First-principles data

rhombohedral Tl2YInBr6 in R3, no. 146 by r²SCAN+rVV10 -> mean Bader basin volume (Tl) 35.1 Å³, mean Bader basin volume (Y) 14.8 Å³, mean Bader basin volume (In) 31.2 Å³, mean Bader basin volume (Br) 39.6 Å³
orthorhombic Fr2PdS2 in Immm, no. 71 by r²SCAN+rVV10 -> mean Bader basin volume (Fr) 37.2 Å³, mean Bader basin volume (Pd) 20.9 Å³, mean Bader basin volume (S) 27.1 Å³
rhombohedral Sr7TeI12 in R-3, no. 148 by r²SCAN+rVV10 -> mean Bader basin volume (Sr) 20.4 Å³, mean Bader basin volume (Te) 53.4 Å³, mean Bader basin volume (I) 58.4 Å³
hexagonal Zr5GeBi3 in P63/mcm, no. 193 by r2SCAN meta-GGA -> mean Bader basin volume (Zr) 17.2 Å³, mean Bader basin volume (Ge) 22.5 Å³, mean Bader basin volume (Bi) 31.0 Å³